Computed values

DFT (PBEsol) run on cubic Cd4 Lu3 Ni16 Y1 (P-43m) finished: volume = 13.6 Å³ per atom
DFT (PBEsol) run on ramsdellite TiO2 (Pnma) (remark: doubtful: two programs disagree under PBEsol) finished: reflectance at 589 nm = 21.34 %, extinction coefficient at 193 nm = 1.010
DFT (PBEsol) run on Ti4SnN2O (P-6m2) finished: density of states within about 0.2 eV of the Fermi level = 0.523 states/eV per atom, shear modulus (Hill average) = 104.7 GPa, Young's modulus (Hill average) = 265.9 GPa, elastic constant C11 = 335.6 GPa, elastic constant C12 = 126.8 GPa, elastic constant C13 = 116.9 GPa
HSE06 hybrid DFT run on rhombohedral potassium trifluorostannate(II) (KSnF3) (R-3), O at the F position, 8.33% O finished: lattice constant a = 6.479 Å, lattice constant c = 15.67 Å, mean distance from the doped site to its nearest neighbour = 2.044 Å, change in volume per atom = -3.883 %
vdW-DF3-opt1 run on hexagonal niobium digermanide (NbGe2) (P6_422) finished: density of states within about 0.4 eV of the Fermi level = 0.359 states/eV per atom
r²SCAN+SOC run on trigonal In4 N3 P1 (P3m1), neutral In vacancy (site 4 of 4), 32-atom cell, from the pure elements (remark: doubtful: it includes the strain energy of another functional's geometry) finished: formation energy = 5.00 eV
r²SCAN+SOC run on (100) tetragonal C2 Ta1 Zr1 surface (P4/nmm), 8.0 Å film (remark: doubtful: it includes the strain energy of another functional's geometry) finished: surface energy = 3.29 J/m²
DFT (PBEsol) run on trigonal Ge7 Hf10 (P-31m), neutral Ge vacancy (12-fold site), 34-atom cell, Ge-rich finished: formation energy = 4.18 eV